DFT results

| formula | symmetry | functional | remark | highest phonon wavenumber at q = 0 (without LO–TO splitting) [1/cm] |
|---|---|---|---|---|
| Fe6CGe2 | #189 | MACE-MPA-0 (machine-learned potential) | without LO-TO splitting | 466 |